Calculated properties

•Ge≡Si3 dangling-bond center close to the SiO₂/relaxed Si₀.₇₅Ge₀.₂₅(001) interface, at a depth of 0.6 Å in the Si₀.₇₅Ge₀.₂₅ from interface 2; HISS (remark: one site in one model; one charge is only metastable; the same calculation in HSE06 failed its lab check on Si and SiC); trap energy ET − EV for the +1/0 transition, with respect to the Si₀.₇₅Ge₀.₂₅ valence band -0.21 eV